Computed values

With MACE-MPA-0 (machine-learned potential), we obtain for CaGe (Cmcm) ((001) plane strained biaxially by +3%, remaining dimensions unchanged) a lowest optical phonon at the zone centre (negative if imaginary) of 71.88 cm⁻¹.